First-principles data

With r²SCAN+rVV10, we obtain for Th2OsSn in P21/m a K0 of 87 GPa.
Calculations on Hg2Ge2As3P in C2 with hybrid DFT (HSE06) yield an enthalpy of formation of -0.02 eV per atom.
Calculations on Fe5GaGe2 in P2/c with DFT (r2SCAN) (remark: the magnetic order is undecided) yield a maximum local magnetic moment of 2.85 Bohr magnetons, a Js of 0.00 T, a magnitude of the spin polarisation P at the Fermi energy of 0.00 % and an E(lowest non-FM order) − E(FM) of -2 meV per magnetic atom.
Calculations on Zn5Se4S in I-4 with derived from G₀W₀@HSE06 yield a G0W0 correction to the HSE06 band gap of 0.57 eV.